Simulation summary

Within r2SCAN+rVV10, MoBeO₄ (space group P-1) is found to have a shear modulus of elasticity of 33 GPa and an E of 69 GPa. Ba8Sc2Cr4Hf5V2As2O20 (space group P4/mmm) was studied in r²SCAN (remark: the magnetic order is undecided), where its magnetization M equals 0.20 μB per atom. Within r2SCAN+rVV10, WSb₂F (space group P1) is found to have a volume per atom of 22.5 Å3/atom. Within PBEsol+DMFT at 600 K with a fixed double counting, Fe₇Nb₄Ge (space group P-3m1) (double counting: fixed, bands: pbesol, kelvin: 600) is found to have a magnetic-ion PDOS normalized to the total DOS at the poorer DMFT gap edge (0 when the gap is absent or determined by a wide band) of 0.00 %. Within r2SCAN+rVV10, AlGaAg₂Te₄ (space group I-4) is found to have a theoretical density of 5.64 g/cc, an energy above the lowest-energy combination of other phases of 0 meV/atom and a cohesive energy of 3.22 eV atom⁻¹. Ir₂CrTi (space group I4/mmm) was studied in GGA-PBEsol, where its magnetization M equals 0.00 μB per atom. the Sc₂BeSiN₄ (001) surface (space group P2₁) was studied in r²SCAN (remark: may be polar), where its surface energy equals 2.01 J/m^2. Within r²SCAN, GaMn₂NbC₂ (space group P6₃/mmc) is found to have a compression modulus of 171 GPa. W₃RuFeMn₃O₁₆ (space group C2) was studied in r2SCAN+U, where its volume per atom equals 11.2 Å3/atom. Within r2SCAN+U, CoNiCs₂O₄ (space group C2) is found to have a volume per atom of 18.1 Å3/atom. Zn₂Y₂O₅ (space group Pnma) was studied in r²SCAN, where its formation energy equals -2.78 eV atom⁻¹. La₅P₃Te (space group Cmcm) was studied in HSE, where its volume per atom equals 30.2 Å3/atom.